DFT results

crystal; space group; system; method; remark; result; experiment
Sc₂CuLiS₄; I-42m; -; optB88-vdW; without LO-TO splitting; top zone-centre optical mode 361 cm^-1; -
δ-Sb₂Te; -; -; BEEF-vdW; -; DOS within ~0.2 eV of EF 0.058 states/eV per atom; -
MnP-type PdSi; Pnma; -3.6% uniaxial strain along [001], other dimensions held; r2SCAN meta-GGA; without LO-TO splitting; top zone-centre optical mode 399 cm^-1; -
Bi₂Te₃; R-3c; -; GGA-PBEsol; -; "D_calc 7.134 g/cm3; average nearest-neighbor distance 3.115 Å; a-axis lattice constant 7.866 Å; cell parameter along the c axis 20.87 Å; average Te-site bond length (8 nearest neighbors) 3.634 Å"; Bi2Te3 (R-3m): density 7.8587 g/cm³ (293 K, maximum-melting composition, slightly Bi-rich)
ScYO₄; Cm; (010) plane strained biaxially by +1%; r2SCAN meta-GGA; -; mean atomic volume 11.8 Å³ per atom; -
IrLiTe₂; P6₃/mmc; -; HSE06 hybrid DFT; doubtful; reciprocal of the direction-averaged inverse hole effective mass 0.458 m_e; -
Ga₂CdHf; P4/mmm; -; HSE06 hybrid DFT; -; computed band gap 0.00 eV; -
RbB₂NbO₆; R-3; -; GW (G0W0 from HSE06); -; computed Eg (direct) 4.759 eV; -
SnSi2; I-4m2; at 4 GPa; HSE06 hybrid DFT; -; computed band gap 0.73 eV; -
Ba2ZrPdO6; Fm-3m; -; r²SCAN+D3(BJ); -; "one-third of the trace of the high-frequency dielectric tensor 6.381; isotropically averaged refractive index n(λ → ∞) 2.526; birefringence (ne − no) 0.000"; -
SnMoS4; Pm; -; r²SCAN+D3(BJ); -; average Sn-site bond length (6 nearest neighbors) 2.630 Å; -
Sr3CaGa2; P4/mmm; -; r2SCAN meta-GGA; -; bulk resistivity at room temperature 46.7 μΩ cm; -